Computed values

* Li₃PS₃ (space group R3m, No. 160): DFT (PBEsol) Hill shear modulus 10.62 GPa, isotropic Young's modulus in the Voigt–Reuss–Hill (VRH) scheme 28.73 GPa, C11 49.44 GPa, C12 19.62 GPa, C13 26.96 GPa
* Ti₃NiRh₂ (space group P4/mmm, No. 123): PET-OMat-S (machine-learned potential) Hill shear modulus 44.18 GPa, isotropic Young's modulus in the Voigt–Reuss–Hill (VRH) scheme 122.2 GPa, C11 234.9 GPa, C12 132.7 GPa, C13 156.2 GPa, C33 209.2 GPa
* Ag₂CuSbTe₄ (space group I4̄2m, No. 121): PET-OMAD-S (machine-learned potential) Hill shear modulus 8.89 GPa, isotropic Young's modulus in the Voigt–Reuss–Hill (VRH) scheme 25.10 GPa, C11 55.51 GPa, C12 41.71 GPa, C13 43.46 GPa, C33 55.81 GPa
* SrAlInSnO₆ (space group R3, No. 146): DFT (PBEsol) Hill shear modulus 54.06 GPa, isotropic Young's modulus in the Voigt–Reuss–Hill (VRH) scheme 137.8 GPa, highest phonon frequency at q = 0 for the cell used in the calculation 581.2 cm⁻¹, mixing energy relative to SrIn₂SnO₆ and SrAl₂SnO₆ in the R3̄ structure 21.51 meV/atom, Poisson's ratio νH in the Hill approximation 0.274, vL (polycrystal) 5.819 km/s
* Ta3Nb5AlGaGe2 (space group P1): PET-MAD-S 1.6 (machine-learned potential) Hill shear modulus 99.26 GPa, isotropic Young's modulus in the Voigt–Reuss–Hill (VRH) scheme 249.0 GPa, highest phonon frequency at q = 0 for the cell used in the calculation 408.5 cm⁻¹, mixing energy relative to Ta₈AlGaGe₂ and Nb₈AlGaGe₂ in the P422 structure 0.303 meV/atom, Poisson's ratio νH in the Hill approximation 0.254, vL (polycrystal) 5.433 km/s
* Sb₃GaSeS₃Te₂ (space group Cm, No. 8): PET-OMAD-S+D3(BJ) (machine-learned potential) (remark: doubtful: this method may have relaxed the cell to another structure than the given one) Hill shear modulus 19.74 GPa, isotropic Young's modulus in the Voigt–Reuss–Hill (VRH) scheme 52.27 GPa, highest phonon frequency at q = 0 for the cell used in the calculation 257.5 cm⁻¹
* ZrCu2Ge (space group P63/mmc): MACE-MPA-0 (machine-learned potential) Hill shear modulus 41.69 GPa, isotropic Young's modulus in the Voigt–Reuss–Hill (VRH) scheme 113.8 GPa, C11 193.2 GPa, C12 148.6 GPa, C13 83.54 GPa, C33 240.4 GPa
* NaTl2InBr4 (space group P2/m): DFT (PBEsol) Hill shear modulus 7.54 GPa, isotropic Young's modulus in the Voigt–Reuss–Hill (VRH) scheme 20.16 GPa, Poisson's ratio νH in the Hill approximation 0.337, vL (polycrystal) 2.368 km/s, transverse acoustic velocity vT in polycrystalline form 1.175 km/s
* BaCuBiSe₃ (space group P2₁/m, No. 11): DFT (PBEsol) Hill shear modulus 23.34 GPa, isotropic Young's modulus in the Voigt–Reuss–Hill (VRH) scheme 59.36 GPa, Poisson's ratio νH in the Hill approximation 0.272, vL (polycrystal) 3.364 km/s, transverse acoustic velocity vT in polycrystalline form 1.883 km/s
* Hf₂TiVN₂ (space group Pm, No. 6): SevenNet-l3i5 (machine-learned potential) Hill shear modulus 80.23 GPa, isotropic Young's modulus in the Voigt–Reuss–Hill (VRH) scheme 212.6 GPa, Poisson's ratio νH in the Hill approximation 0.325, vL (polycrystal) 5.558 km/s, transverse acoustic velocity vT in polycrystalline form 2.832 km/s, ΘD (elastic) 397.9 K
* ZnSc₄As₄S (space group R3m, No. 160): PET-OMat-S (machine-learned potential) Hill shear modulus 5.64 GPa, isotropic Young's modulus in the Voigt–Reuss–Hill (VRH) scheme 16.34 GPa, C11 59.78 GPa, C12 44.59 GPa, C13 46.72 GPa, C33 85.39 GPa
* CaZnO₂ (space group Pnma, No. 62): rigid-ion Morse (force field) Hill shear modulus 65.46 GPa, isotropic Young's modulus in the Voigt–Reuss–Hill (VRH) scheme 166.9 GPa, highest phonon frequency at q = 0 for the cell used in the calculation 723.9 cm⁻¹, Poisson's ratio νH in the Hill approximation 0.275, vL (polycrystal) 6.550 km/s, transverse acoustic velocity vT in polycrystalline form 3.649 km/s
* TiMnRhSn (space group F-43m): MACE-MPA-0 (machine-learned potential) Hill shear modulus 50.57 GPa, isotropic Young's modulus in the Voigt–Reuss–Hill (VRH) scheme 134.7 GPa, C11 155.9 GPa, C12 122.0 GPa, C44 100.7 GPa, Poisson's ratio νH in the Hill approximation 0.332
* Hf₂CSb (space group R3̄m, No. 166): PET-OMat-S (machine-learned potential) Hill shear modulus 43.68 GPa, isotropic Young's modulus in the Voigt–Reuss–Hill (VRH) scheme 118.1 GPa, C11 196.3 GPa, C12 99.29 GPa, C13 106.4 GPa, C33 180.4 GPa
* Co4Zn (space group I4/m): PET-OMat-S (machine-learned potential) Hill shear modulus 67.37 GPa, isotropic Young's modulus in the Voigt–Reuss–Hill (VRH) scheme 178.8 GPa, C11 246.3 GPa, C12 124.1 GPa, C13 146.8 GPa, C33 218.1 GPa
* Cs₂NaRhCl₆ (space group Fm3̄m, No. 225): PET-OMat-S (machine-learned potential) Hill shear modulus 10.19 GPa, isotropic Young's modulus in the Voigt–Reuss–Hill (VRH) scheme 26.30 GPa, C11 34.27 GPa, C12 14.32 GPa, C44 10.33 GPa, Poisson's ratio νH in the Hill approximation 0.291
* Ge₃HfO₈ (space group P2/m, No. 10): DFT (r2SCAN) Hill shear modulus 135.6 GPa, isotropic Young's modulus in the Voigt–Reuss–Hill (VRH) scheme 343.7 GPa, Poisson's ratio νH in the Hill approximation 0.268, vL (polycrystal) 7.711 km/s, transverse acoustic velocity vT in polycrystalline form 4.345 km/s
* Ag₃BiSe₄ (space group I4̄2m, No. 121): PET-OMAD-S (machine-learned potential) Hill shear modulus 9.71 GPa, isotropic Young's modulus in the Voigt–Reuss–Hill (VRH) scheme 27.43 GPa, C11 59.89 GPa, C12 48.42 GPa, C13 48.43 GPa, C33 59.43 GPa
* ZrZn2Si (space group P4/mmm): PET-OMat-S (machine-learned potential) Hill shear modulus 56.07 GPa, isotropic Young's modulus in the Voigt–Reuss–Hill (VRH) scheme 141.3 GPa, C11 178.8 GPa, C12 80.24 GPa, C13 62.55 GPa, C33 130.4 GPa
* AuAgSe₄ (space group P2/c, No. 13): DFT (PBEsol) Hill shear modulus 21.68 GPa, isotropic Young's modulus in the Voigt–Reuss–Hill (VRH) scheme 55.55 GPa, Poisson's ratio νH in the Hill approximation 0.281, vL (polycrystal) 3.033 km/s, transverse acoustic velocity vT in polycrystalline form 1.673 km/s, ΘD (elastic) 197.6 K
* zircon-type LuVO4 (space group I41/amd): DFT (r2SCAN) Hill shear modulus 56.84 GPa, isotropic Young's modulus in the Voigt–Reuss–Hill (VRH) scheme 151.6 GPa, C11 276.7 GPa, C12 57.98 GPa, C13 94.91 GPa, C33 328.6 GPa
* CaO (space group P6₃/mmc, No. 194): DFT (r2SCAN) Hill shear modulus 66.91 GPa, isotropic Young's modulus in the Voigt–Reuss–Hill (VRH) scheme 167.6 GPa, C11 209.7 GPa, C12 78.21 GPa, C13 32.12 GPa; vs experiment: CaO (Fm-3m): Young's modulus 200 GPa (ceramic); CaO (lime, Fm-3m): shear modulus 81.2 GPa (298 K, isotropic average)
* NbIr₅ (space group Cmmm, No. 65): MACE-MPA-0 (machine-learned potential) Hill shear modulus 189.3 GPa, isotropic Young's modulus in the Voigt–Reuss–Hill (VRH) scheme 483.3 GPa, Poisson's ratio νH in the Hill approximation 0.276, vL (polycrystal) 5.612 km/s, transverse acoustic velocity vT in polycrystalline form 3.120 km/s, ΘD (elastic) 419.5 K
* B3NP2 (space group Imm2): PET-OMAD-S (machine-learned potential) Hill shear modulus 166.5 GPa, isotropic Young's modulus in the Voigt–Reuss–Hill (VRH) scheme 391.7 GPa, Poisson's ratio νH in the Hill approximation 0.176, empirical-model Hv 25.15 GPa, vL (polycrystal) 11.59 km/s, transverse acoustic velocity vT in polycrystalline form 7.268 km/s